CoPtNi4 in P2/m / DFT-r2SCAN / average volume per atom: 11.5 A^3/atom
AlHCl in I4/mmm, tetragonal / DFT-PBEsol / average volume per atom: 22.4 A^3/atom
SrCaPt2Ga in Imm2, -1.5% biaxial strain in the (010) plane / DFT-HSE06 / average volume per atom: 22.2 A^3/atom
V5RhZn2 in P-4m2, tetragonal / DFT-PBEsol / average volume per atom: 13.0 A^3/atom
CdHgSeTe in Pm, monoclinic, -0.8% strain applied along the [001] axis / DFT-HSE06 / average volume per atom: 32.1 A^3/atom
MgCdZn2S4 in I-42m, tetragonal / PET-MAD-S 1.6+D3(BJ) (machine-learned potential) / average volume per atom: 21.3 A^3/atom
Al2NP in Pmn21, orthorhombic, at 12 GPa / PBEsol+D3 / average volume per atom: 13.1 A^3/atom
Co3PtAl4 in R3, rhombohedral / DFT-PBEsol / average volume per atom: 12.5 A^3/atom